DFT results

Crystal & Space group & System & Method & Remark & Formation energy [eV] \\
\hline
Zr2Ni2In & No. 127 & V_In^{×} center, In-rich & r2SCAN & ends as Ni on In's site beside a vacancy of Ni & 2.58 \\
In2Ti2O7 & No. 12 & V_In^{×} center, In-rich & r2SCAN & - & 8.80 \\
Sr2Al6O11 & No. 58 & V_Al^{×} center, 8h position, fractional coordinates 0.01, 0.43, 0.32, under aluminum-rich conditions & r2SCAN & - & 12.12 \\
monoclinic Y2O3 & C2/m & neutral Y vacancy, site 4i at 0.14 0 0.49, Y-rich & r2SCAN & - & 13.10 \\
Zr6CuBi2 & No. 189 & V_Cu^{×} center, Cu-rich & r2SCAN & - & 1.27 \\
Y2MoO5 & No. 62 & V_Y^{×} center, Y-rich & r2SCAN+U & - & 7.67 \\
1T-ZrS2 & - & V_S^{×} center, S-rich & r2SCAN+rVV10 & - & 3.59 \\
TmRe2 & P63/mmc & neutral Tm vacancy, Tm-rich & r2SCAN & - & 4.73 \\
IrAg2Zn3 & No. 65 & V_Ag^{×} center, Wyckoff position 2a at (0, 0, 0), Ag-rich limit & r2SCAN & - & 0.40 \\
BaTa6O16 & No. 38 & V_Ta^{×} center, Wyckoff position 2b (0.5, 0, 0.41), in the Ta-rich limit & r2SCAN & - & 14.84 \\
LaAuAl & No. 62 & V_Al^{×} center, Al-rich & r2SCAN & - & 1.17 \\
PdSe2 & No. 15 & V_Se^{×} center, Se-rich & r2SCAN & - & 2.15 \\